First-principles data

1. anatase-type ZrO2 [No. 141]: LDA (remark: doubtful) harmonic average of the effective mass of holes over crystal directions 1.177 m₀
2. TiSiC2 [No. 156]: r²SCAN+rVV10 harmonic average of the effective mass of holes over crystal directions 0.386 m₀